DFT results

Formula & Symmetry & Theory & Shear modulus (Hill average) [GPa] & Young's modulus (Hill average) [GPa] & Highest zone-centre vibration of the computed cell [cm⁻¹] & Energy of mixing from MnRuRhGe and MnRuRhSi in the F-43m structure [meV/atom] & Poisson's ratio (Hill average) & Longitudinal speed of sound in a polycrystal [km/s] \\
\hline
ordered MnRuRhSi0.25Ge0.75 & P-43m, #215 & PET-OMat-S (machine-learned potential) & 89.76 & 236.2 & 305.2 & 0.017 & 0.316 & 5.842 \\